Calculated properties

compound	system	theory	remark	result
an isolated pair of neutral Si and Pb atoms	lowest electronic state found, spin-unrestricted	scalar-relativistic r2SCAN	-	excess of α over β electrons at an interatomic distance of 1.2 Å 0.00; excess of α over β electrons at an interatomic distance of 1.3 Å 0.00; excess of α over β electrons at an interatomic distance of 1.4 Å 0.00; excess of α over β electrons at an interatomic distance of 1.5 Å 0.00; excess of α over β electrons at an interatomic distance of 1.6 Å 0.00; excess of α over β electrons at an interatomic distance of 1.8 Å 0.00
an isolated pair of neutral H and Cs atoms	lowest electronic state found, spin-unrestricted	scalar-relativistic LDA	unlike r2SCAN's	excess of α over β electrons at an interatomic distance of 0.2 Å 0.00; excess of α over β electrons at an interatomic distance of 0.3 Å 0.00; excess of α over β electrons at an interatomic distance of 0.35 Å 0.00; excess of α over β electrons at an interatomic distance of 0.9 Å 0.00
an isolated pair of neutral Mn and Cs atoms	lowest electronic state found, spin-unrestricted	scalar-relativistic MP2	unlike r2SCAN's	excess of α over β electrons at an interatomic distance of 1.5 Å 2; excess of α over β electrons at an interatomic distance of 2.8 Å 6; excess of α over β electrons at an interatomic distance of 3 Å 6; excess of α over β electrons at an interatomic distance of 3.25 Å 6
two-atom system of uncharged Nb and Tc in free space	lowest electronic state found, spin-unrestricted	scalar-relativistic LDA	unlike r2SCAN's	excess of α over β electrons at an interatomic distance of 0.3 Å 0.00; excess of α over β electrons at an interatomic distance of 0.4 Å 2; excess of α over β electrons at an interatomic distance of 0.5 Å 0.00; excess of α over β electrons at an interatomic distance of 0.7 Å 0.00
two-atom system of uncharged Nb and Hf in free space	lowest electronic state found, spin-unrestricted	scalar-relativistic MP2	less sure, as one determinant describes the pair poorly; unlike r2SCAN's	excess of α over β electrons at an interatomic distance of 1.8 Å 3
two-atom system of uncharged Co and Br in free space	lowest electronic state found, spin-unrestricted	scalar-relativistic r2SCAN	-	excess of α over β electrons at an interatomic distance of 2 Å 2
an isolated pair of neutral Na and As atoms	lowest electronic state found, spin-unrestricted	scalar-relativistic MP2	unlike r2SCAN's	excess of α over β electrons at an interatomic distance of 1.6 Å 0.00
two-atom system of uncharged Xe and Ir in free space	lowest electronic state found, spin-unrestricted	scalar-relativistic r2SCAN	-	excess of α over β electrons at an interatomic distance of 0.4 Å 1; excess of α over β electrons at an interatomic distance of 0.45 Å 1; excess of α over β electrons at an interatomic distance of 0.5 Å 1; excess of α over β electrons at an interatomic distance of 0.6 Å 3; excess of α over β electrons at an interatomic distance of 0.7 Å 1; excess of α over β electrons at an interatomic distance of 0.8 Å 1
two-atom system of uncharged V and Sb in free space	lowest electronic state found, spin-unrestricted	scalar-relativistic r2SCAN	-	excess of α over β electrons at an interatomic distance of 0.25 Å 2; excess of α over β electrons at an interatomic distance of 0.35 Å 0.00; excess of α over β electrons at an interatomic distance of 0.45 Å 2; excess of α over β electrons at an interatomic distance of 0.5 Å 0.00; excess of α over β electrons at an interatomic distance of 0.6 Å 0.00; excess of α over β electrons at an interatomic distance of 0.7 Å 0.00
an isolated pair of neutral Cl and Ca atoms	lowest electronic state found, spin-unrestricted	scalar-relativistic Hartree-Fock	unlike r2SCAN's	excess of α over β electrons at an interatomic distance of 0.25 Å 3; excess of α over β electrons at an interatomic distance of 0.4 Å 3; excess of α over β electrons at an interatomic distance of 0.45 Å 3; excess of α over β electrons at an interatomic distance of 0.5 Å 3; excess of α over β electrons at an interatomic distance of 0.7 Å 5; excess of α over β electrons at an interatomic distance of 1.1 Å 3
two-atom system of uncharged He and Li in free space	lowest electronic state found, spin-unrestricted	scalar-relativistic r2SCAN	-	excess of α over β electrons at an interatomic distance of 0.25 Å 1; excess of α over β electrons at an interatomic distance of 0.3 Å 1; excess of α over β electrons at an interatomic distance of 0.35 Å 1; excess of α over β electrons at an interatomic distance of 0.4 Å 1; excess of α over β electrons at an interatomic distance of 0.45 Å 1; excess of α over β electrons at an interatomic distance of 0.5 Å 1
two-atom system of uncharged Nb and Hg in free space	lowest electronic state found, spin-unrestricted	scalar-relativistic LDA	unlike r2SCAN's	excess of α over β electrons at an interatomic distance of 0.4 Å 3; excess of α over β electrons at an interatomic distance of 0.9 Å 3